Ga2In5P2As5 (Imm2), As_{In}[0] center (next to 3 As and 1 P), supercell size: 28 atoms by WC -> calculated occupied-unoccupied gap 0.048 eV
PtSn2HfS8 (P3m1), Br_{S} center (site 6 of 8), 1 out of 24 by HSE06 -> calculated occupied-unoccupied gap 0.000 eV
beta-iron disilicide, Co_{Si} center (site 1 of 2), 1 out of 16 by r2SCAN+rVV10 -> calculated occupied-unoccupied gap 0.000 eV
SnV3O8 (P1), Ga_{V} center (site 3 of 3), 1 out of 9 by r2SCAN+rVV10 -> calculated occupied-unoccupied gap 0.487 eV
IrZrScMg (F-43m), Zn_{Mg} center, 1 out of 8 by PBEsol -> calculated occupied-unoccupied gap 0.000 eV
SnZnBa2 (Fm-3m), Ca_{Ba} center, 1 out of 16 by r2SCAN -> calculated occupied-unoccupied gap 0.060 eV
β-LFP, Ga_{Fe} center, 1 out of 4 by HSE06 -> calculated occupied-unoccupied gap 0.497 eV, total spin magnetic moment of the cell 11 Bohr magnetons, maximum atom-resolved spin moment 3.422 Bohr magnetons
TaCl3Br (Immm), V_{Br}[0] center, supercell size: 30 atoms by PBE0 -> calculated occupied-unoccupied gap 1.855 eV, total spin magnetic moment of the cell 1 Bohr magnetons, maximum atom-resolved spin moment 0.195 Bohr magnetons
TaAlPb2O6 (R-3), V_{O}[0] center, supercell size: 40 atoms by DSH -> calculated occupied-unoccupied gap 1.948 eV
wurtz-stannite HgCu2SiSe4, Nb_{Si} center, 1 out of 4 by HSE06 -> calculated occupied-unoccupied gap 0.688 eV, total spin magnetic moment of the cell 1 Bohr magnetons, maximum atom-resolved spin moment 0.664 Bohr magnetons
Sn3Si5C2Ge6 (P1), neutral H interstitial, 32-atom cell by HSE06 -> calculated occupied-unoccupied gap 0.000 eV
Al5InP3Sb3 (P3m1) by mBEEF -> calculated occupied-unoccupied gap 0.102 eV